DFT results

formula; case; theory; remark; ¹¹⁵In quadrupolar coupling constant C_Q [MHz]
a-InGaZnO4 model prepared by cooling at 270 K/ps; "In atom (bonded to 6 O; 3.28 Å from the defect) at interstitial H (charge +1; as a hydroxyl; nearest metals Ga at 2.4 Å, In at 2.6 Å, In at 2.8 Å, Zn at 2.9 Å and Ga at 3.1 Å)"; LAK on r²SCAN geometries; "such values missed their lab check, which had only other elements; a learned potential made the glass"; 158